InGaAsSb (11-20) [R3m, no. 160], film 6.6 angstroms in thickness; DFT-LDA; VBM depth below vacuum: 4.91 eV
WMoSe4 [P-6m2, no. 187], neutral Se(Mo) defect, 24-site supercell; PBE+D3(BJ); average outward breathing displacement of the defect's nearest neighbours: 0.095 Å; largest host-atom relaxation distance: 0.164 Å
WC-type niobium nitride (11-20) [P-6m2, no. 187], film 7.4 angstroms in thickness; rVV10; work function Φ: 4.38 eV; vs lab value: NbN (phase not stated): work function = 3.92 eV
Al4As3F3 (010) [Cm, no. 8], film 7.9 angstroms in thickness; DFT-LDA; calculated minimum direct band gap: 1.768 eV
SnSi4C5 [R3m]; DFT (PBEsol); E_form: 0.04 eV/atom
KNaGeF6 [F-43m], O substituting for F, 16.7% O; HSE06@PBE; calculated highest occupied to lowest unoccupied eigenvalue gap: 3.567 eV; net magnetic moment of the simulation cell (spin only): 1 μ_B; maximum site-projected spin moment: 0.524 μ_B
LiZn2Mn3O8 [R3m, no. 160]; DFT (PBEsol); E_form: -1.77 eV/atom
TiBrCl [P4/nmm, no. 129]; DFT (PBE); V/N: 22.6 A^3/atom